First-principles data

amorphous HfO2 surface bearing 6.7 OH groups per nm², reaction O-H* + PH3 → O-PH2* + H2, in-plane cell area 1.19 nm² / r2SCAN+rVV10 (remark: one patch of a glass that a learned potential made) / net Bader charge of the reacting O atom at the TS: -1.37 e / net Bader charge of the reacting P atom at the TS: 1.69 e
amorphous Al2O3 with 7.2 OH per nm², reaction [C2H5S]* + MoO2Cl2 → Cl* + [C2H5S]MoO2Cl at a full inhibitor layer of ethanethiol (bound by EtSH + OH* → C2H5S* + H2O; 4.5 per nm²), less one molecule per cell,, 1.11 nm² cell, gas at 10 Pa / transition-state theory on optB88-vdW//r2SCAN+rVV10 (remark: not checked against measurements; one patch of a glass that a learned potential made; the slab has a lower form; with estimated vibrations) / log10 of the first-order rate constant for reaction of the adsorbed species, in s⁻¹, at 400 °C: 7.7